First-principles data

Calculations on the Ru_i defect in rhombohedral bismuth telluride with HSE06 yield a minimum Ru–Te interatomic distance in charge state +2 of 2.73 Å, a minimum Ru–Te interatomic distance in charge state +1 of 2.75 Å, a minimum Ru–Te interatomic distance in charge state 0 of 2.81 Å and a minimum Ru–Te interatomic distance in charge state -2 of 2.66 Å.